Simulation summary

Ca2PdSn (No. 123) / DFT-HSE06 (remark: doubtful) / DOS within ~0.2 eV of EF: 0.319 states/eV per atom / Fermi-surface average of vF: 7.343 10⁵ m/s
InGa2AlAs4 (No. 156) / DFT-r2SCAN / atomic volume: 24.2 A^3/atom
Ta2W (No. 139) / DFT-PBEsol / atomic volume: 16.9 A^3/atom
BaLaHf2O5 (No. 123) / DFT-PBEsol / formation energy: -3.10 eV per atom